formula; space group; system; functional; E_vac − E_F [eV]
C40 TaGe2; -; (10-11) surface plane; r2SCAN; 4.56
Mg2InGa4; I4/mmm; (1 1 0) surface plane; r2SCAN; 3.83
ThBeSi; P63/mmc; (10-12) surface; r2SCAN; 3.63
alpha-Zr5Si4; -; (1 0 0) surface plane; r2SCAN; 3.96
YZr2N3; P4/mmm; (110) surface; r2SCAN; 1.87
Pt4PbGe6P6; R-3; (31-42) surface; PBEsol; 4.51
Ti4GeSi3; P21/m; (014) surface; r2SCAN; 4.41
Sr2Pd9Sb3; C2/c; (1 1 -1) surface plane; r2SCAN; 3.54
ZrTiN2; R-3m; (10-14) surface; r2SCAN; 2.36
TiNbO4; I41md; (1 0 0) surface plane; r2SCAN; 4.48
Sc3Hf2TaB12; P6/mmm; (11-22) surface plane; r2SCAN; 4.03
Pd3Se4; C2/m; (1 0 1) surface plane; r²SCAN+rVV10; 5.37
Mo2P; P-62m; (30-32) surface plane; r2SCAN; 4.32
YCu2Si2; I4/mmm; (1 0 2) surface plane; PBEsol; 3.68
YZnSn; P63/mmc; (10-12) surface plane; PBEsol; 4.13
Fe2Ni3Pt3; Im-3m; (1 1 1) surface plane; r2SCAN; 5.14